Formula	Symmetry	System	Theory	Remark	Maximum local spin moment [μB]
WMo2Cr	F-43m	-	DFT-HSE06	doubtful	0.003
barium iron niobate	Fm-3m	-	DFT-HSE06	not the ground state	4.228
Rb2H2SeO2Cl4	Cmc21	point defect N_{O} (3-fold site), 1 out of 8	DFT-PBEsol	doubtful: the cell's symmetry or starting geometry may have kept it from a lower structure	0.136
(100) FeHgO surface	C2/m	film 4.3 angstroms in thickness	DFT-HSE06	-	3.302